- amorphous indium zinc oxide with an atomic In:Zn ratio of 5:1, In atom (neighbours O at 2.15, 2.17, 2.19, 2.26 and 2.42 Å; H at 1.86 Å; nearest metal In at 3.28 Å; 1.86 Å from the defect) at interstitial H (charge -1; as H on metal; nearest metals In at 1.9 Å, In at 2.0 Å, Zn at 2.7 Å, In at 2.9 Å and In at 3.5 Å): r2SCAN ΔSCF (remark: not checked against measurements; a learned potential made the glass; usually not the lowest form at this charge; includes a lasting rearrangement of the glass; without the cell's charged background, about 0.2 eV higher per unit of positive charge) XPS chemical shift ΔEb of the In 3d level relative to its mean in the defect-free film -0.18 eV
- vacant oxygen site near the boundary between the Al2O3 overlayer and indium-terminated InP(001), 1.1 Å into the amorphous Al2O3 from interface 1, the upper cation-terminated (001) face of InP against Al2O3, at a site bonded to 2 Al + 1 In, Fermi level at the VBM of InP, against O2 molecules: HSE06 (remark: one site in one model; a lower structure may be missing; not checked against measurements) E^f (q = +2) 2.24 eV
- subsurface interstitial N under the Si-terminated PtSi(011) surface, axes b < a < c, 1.3 N atoms/nm², most stable site up to 2.37 Å deep: rev-vdW-DF2 (remark: a whole plane shifted sideways, so it may depend on the slab's size) vertical position of N above the clean surface's outermost atoms -3.11 angstrom, r(N–nearest Si) 1.78 angstrom, r(N–nearest Pt) 2.14 angstrom, Bader charge on N -1.99 e
- α-cristobalite SiO2(101) with 4.9 single silanols per nm², reaction Ga-O-H* + GaMe3 → Ga-O-GaMe2* + CH4 (next cycle's ligand exchange; following O-H* + GaMe3 → O-GaMe2* + CH4 and then O-GaMe2* + H2O → O-GaMe(OH)* + CH4 and then O-GaMe(OH)* + H2O → O-Ga(OH)2* + CH4; the grafted Ga is bonded to one O and one OH of the surface), 1.63 nm² cell: r2SCAN+rVV10 (remark: the starting surface has a lower form) change in slab dipole per cell along the outward normal from before to after the step, once any volatile product has left 0.02 e Å
- ordered Hf0.5Zr0.5O2 in #4, point defect Pt_Hf, ordered alloy: HSE06 shortest Pt–O bond length, q = -1 2.02 angstrom, magnitude of the Pt displacement from its lattice site for defect charge -1 0.31 angstrom, shortest Pt–O bond length, q = -2 1.97 angstrom, magnitude of the Pt displacement from its lattice site for defect charge -2 0.90 angstrom, shortest Pt–O bond length, q = -4 2.01 angstrom, magnitude of the Pt displacement from its lattice site for defect charge -4 1.27 angstrom
- theta-Al2O3, (Mg_Al + N_O) complex, charge +1, spin 1/2, on the O site with 3 Al at a mean 1.83 Å and the Al site with 6 O at a mean 1.93 Å, about C1 symmetry, nucleus: Al with 3 O at 1.72 to 1.76 Å and 1 N at 1.91 Å, 1.91 Å from the atom with the most spin: r2SCAN on HSE06 geometries ²⁷Al CQ 8.58 MHz, net spin within the atom's Voronoi cell 0.001 electrons
- a-Ga2O3, Ga atom (bonded to 5 O at 1.87 to 1.98 Å) (the lower in coupling of 2 such), quenched sample no. 6, free of defects: LAK on r2SCAN geometries (remark: such values missed their lab check; a learned potential made the glass) ⁷¹Ga quadrupole coupling constant (C_Q) -15.0 MHz
- hexagonal GaN, (B_Ga + Mn_Ga) complex, charge +1, spin 3/2, about C1 symmetry, nucleus: Ga with 4 N at 1.94 to 1.98 Å, 3.12 Å from the atom with the most spin: HSE06 (remark: the isotropic part lacks core polarization) gallium-69 hyperfine parameter along the principal axis of weakest coupling 25.3 MHz, ⁶⁹Ga principal hyperfine coupling constant (second largest in magnitude) 25.8 MHz, ⁶⁹Ga A-tensor eigenvalue of largest magnitude 30.2 MHz
- a free-standing (111) film of 5 cation layers cut from polar orthorhombic (Pca21) ZrO2, polar axis c, with 2 H2O taken up on each face per 46 Å² cell: one-shot HSE06 on r2SCAN+rVV10 orbitals and geometries (remark: not checked against measurements; it may have no barrier to the lower form; sensitive to the arrangement of H; only metastable) IE shift vs. bare film (from bulk Ev, avg. of both faces) -0.40 eV
- monoclinic HfO2 in P21/c, Mg on Hf's site next to Nb on Hf's site, charge 0, spin 1/2, about C1 symmetry, nucleus: Nb with 7 O at 1.84 to 2.31 Å, part of the defect, 4.24 Å from the atom with the most spin: PBEsol on HSE06 geometries (remark: this charge is never the stable one) net spin within the atom's Voronoi cell -0.001 electrons
- titanium-doped 2H-WSe2 (P63/mmc) at a doping concentration of 2.0×10²¹ cm⁻³ (12.5% of W sites), periodically doped bulk layered solid, neutral dopants, cell held at the pristine r2SCAN+rVV10 size and shape, no spin-orbit interaction: r2SCAN on r2SCAN+rVV10 geometries (remark: not checked against measurements; its carriers are neither clearly free nor bound) ΔE_CBM (doped minus undoped, host cores aligned) 0.135 eV, CBM spectral weight 93 %, Ti character of the CBM 5.3 %
- gas-phase reaction MoH2Cp2 + SiF(OSiH3)3 → MoH2CpF + Si(OSiH3)3(cyclo[CHCHCHCHCH]), second reactant: a molecular model of a fluoride; surface modeled: silica: transition-state theory with Eckart tunneling on ωB97M-V//ωB97X-D3(BJ) (remark: not checked against measurements) log10 of the per-collision reaction probability at 100 °C in the high-pressure limit -36.3, log10 of the per-collision reaction probability at 200 °C in the high-pressure limit -30.2, log10 of the per-collision reaction probability at 300 °C in the high-pressure limit -26.3, log10 of the per-collision reaction probability at 400 °C in the high-pressure limit -23.4
- the reaction CpH* → (Cp)* + H* on Cu(111): optB88-vdW//rev-vdW-DF2 (remark: the same calculation in rev-vdW-DF2 missed its lab check) activation energy (Ea) relative to the adsorbed reactant state 0.71 eV, saddle-point energy with respect to the gaseous reactant 0.12 eV
- Hf2Si2O5N2 (amorphous), reaction Hf-O + HBr → Hf-Br + H-O of one molecule with one Hf-O bond, at one 2.02 Å bond picked for a low transition state, with the attacked Hf bonded to 3 O and 2 N, and the leaving O to 1 Si and 1 Hf at an angle of 104° to the bond, with the molecule beside it, before it reacts: r2SCAN+rVV10 (remark: a learned potential made the glass) net Bader charge of the hafnium atom under attack 2.53 e, net Bader charge on the departing O -1.50 e, q_Bader(Br of the molecule) -0.18 e, Bader charge q(H) of the transferred atom 0.22 e
- a-InGaZnO4 at a low density of 5.24 g/cm³, Zn atom (neighbours O at 1.94, 1.95, 2.08 and 2.08 Å; nearest metal Zn at 3.09 Å; 2.57 Å from the defect) at interstitial H (charge +1; as a hydroxyl; nearest metals Zn at 2.5 Å, Zn at 2.6 Å, Ga at 3.3 Å, Zn at 3.4 Å and In at 3.4 Å): HSE06 ΔSCF on r2SCAN geometries (remark: not checked against measurements; a learned potential made the glass; includes a lasting rearrangement of the glass; without the cell's charged background, about 0.2 eV higher per unit of positive charge) XPS chemical shift ΔEb of the Zn 2p level relative to its mean in the defect-free film 0.18 eV
- bare Ru(0001), band of the C-C stretch of CH bonded to two C and Ru (mixed with the bend of CH bonded to two C and Ru; the 2nd highest in wavenumber of 4 such; one mode per cell) at the reacting site after the step C5H5* → C5H4* + H* (earlier: Cp is adsorbed alone), 1.0 nm² cell: r2SCAN+rVV10 (remark: such values missed their lab check in r2SCAN+rVV10; the product may have lower forms) harmonic vibrational wavenumber ν̃ 1087 1/cm
- Ag diffusion along the coincidence interface of Cu(111) with N-terminated wurtzite AlN(000-1), lattices matched 13:9 by surface cells, in-plane rotation 13.9°, AlN lattice strained to fit by -2.2% and -2.2%: RPBE (remark: the same calculation in r2SCAN missed its lab check; an idealized interface; the cell's two interfaces act on each other across the thin layer) Q = E_f + Em along [-101] (E_f = 0 if no defect must form) 0.82 eV, Q = E_f + Em along [1-21] (E_f = 0 if no defect must form) 0.82 eV, minimum activation energy over directions, referenced to bulk diffusion -0.75 eV, difference between grain-boundary and bulk activation energies plus segregation energy (lowest-barrier direction) -1.03 eV
- wurtzite-structure CdS (P6₃mc) with an Cl concentration of 1.2×10²¹ cm⁻³, i.e. 6.25% of the S replaced, ordered doping with neutral centers, lattice parameters constrained to undoped r2SCAN+rVV10 values, excluding spin-orbit coupling: r2SCAN (remark: not checked against measurements) Fermi level position above the CBM 1.303 eV
- amorphous gallium zinc oxide with an atomic Ga:Zn ratio of 5:1, O atom (bonded to 2 Ga and 1 Zn; 3.12 Å from the defect) at interstitial H (charge -1; as a hydroxyl; nearest metals Ga at 2.5 Å, Zn at 2.5 Å, Ga at 2.6 Å, Ga at 2.7 Å and Ga at 2.9 Å): r2SCAN (remark: not checked against measurements; a learned potential made the glass; metals trap two of the electrons; without the cell's charged background, about 0.2 eV higher per unit of positive charge; with the core hole its sign may differ) O 1s binding energy shift without final-state effects, relative to the O average in the defect-free film 0.26 eV, O 1s BE shift (initial state only, same atom, defective minus pristine) -0.04 eV
- adsorbed TiCl4 on the Si-terminated (111) surface of C54-phase TiSi2 at a CH3 precoverage of 8.8 nm⁻², slab area 1.36 × 10⁻¹⁴ cm² per cell: RPBE//rev-vdW-DF2 (remark: the same calculation in rev-vdW-DF2 missed its lab check on clean surfaces; the surface itself rearranges; an adsorbed state may be short-lived; may include a further rebuilding of the surface) E_ads (negative if bound) 0.06 eV
- dissociative attachment of an electron to the isolated 1:1 tetrahydrofuran adduct of Pt(CO)2 to give the Pt(CO)2⁻ anion and free THF, thf: tetrahydrofuran: PBE0-D3(BJ)//ωB97X-D3(BJ) (remark: not checked against measurements) reaction threshold energy from thermochemistry at 0 K -0.75 eV
- Al1 Ni3 in #221, sulfur diffusing interstitially: r2SCAN+rVV10 on rescaled r2SCAN geometries (remark: not checked against measurements; run without spin, though r2SCAN would give the crystal moments) migration barrier for 3D diffusion without ZPE correction 1.78 eV, ZPE-corrected 3D migration barrier (ZPE from r2SCAN) 1.74 eV
- homogeneous gas reaction Al(CH3)2Cl + SiHCl → Al(SiHCl2)(CH3)2 (bond insertion): ωB97X-D3(BJ) Hirshfeld charge at the Al center of the product 0.51 e, Hirshfeld charge at the Si center of the product 0.18 e
- the aqueous equilibrium [Mo(OH)4(H2O)2] + H4SiO4 ⇌ [Mo(H3SiO4)(OH)3(H2O)] + 2 H2O, ligand, in any protonation state: silicate: PBE0-D3(BJ)/SMD//B3LYP-D4 with no outer waters (remark: not checked against measurements, and ωB97M-V/SMD's mean absolute error on binding constants is 9.3 log units) logarithm of the equilibrium constant (log_10 K) at 25 °C 5.0